DFT results

According to HSE06 hybrid DFT, an Ag_Zr center in monoclinic zirconium dioxide (charge -2, spin 1/2, about C1 symmetry, nucleus: Zr with 7 O at 1.97 to 2.28 Å, 3.84 Å from the atom with the most spin) (remark: not checked against measurements; the sign means little, as η is near 1) has an e²qQ/h (⁹¹Zr) of 31.1 MHz and a nuclear quadrupole coupling asymmetry η of 0.98.